Computed values

- ZrCo2Ni4, (101) thin film, about 11 Å thick (on the ordered crystal's own axes): r2SCAN net spin moment 0.72 Bohr magnetons per atom